With LDA on r2SCAN+rVV10 geometries, we obtain for substitutional Si on the Hf site with a paired O vacancy at the 180° domain boundary on the (010) plane in polar Pca2₁ Hf0.5Zr0.5O2 (opposite sign of tetragonal distortion in the two domains, no polar-layer offset, local Pbca structure, cations layered along [001], defect of charge 0 at fractional coordinates (0, 0, 0) and (0.25, -0.25, 0.25) of the paraelectric parent, 3-coordinated oxygen site, wall area 53 Å² per defect, oxygen crosses the cation plane as the wall moves) (remark: not checked against measurements; the defect partly reverses its neighbours; a lower path may be missing; an upper bound) an activation energy of the single wall step that crosses the defect, taken in the easier direction of 0.393 eV, an energy barrier for the domain wall to step through the defect in the harder direction of 0.770 eV, a ΔE_barrier for the DW to pass the defect, overall, easier direction of 1.462 eV and a largest overall uphill energy for the domain wall to get past the defect, harder of the two directions of 1.463 eV.
Calculations on the reaction Si4H10(g) → Si2H5* + Si2H5* (dissociative adsorption) at the two atoms of one dimer (bare Si and bare Si) on otherwise H-terminated Si(001)-(2×1) (2.36 nm² supercell) with HSE06-D3(BJ)//r2SCAN+rVV10 (remark: not checked against measurements) yield a reactant adsorption energy (negative if bound) of -1.10 eV and a reaction energy ΔE, separated reactants → product of -3.16 eV.